Computed values

Task: estimate the r2SCAN+U result for CaNi3(P2O7)2 (P21/c) (at 600 K).
Answer: κ_L along a in a single 100 nm grain 1.8 W m-1 K-1, phonon thermal conductivity in the b direction inside one 100 nm grain 1.7 W m-1 K-1 and κ_L ∥ c (within one 100 nm grain) 1.8 W m-1 K-1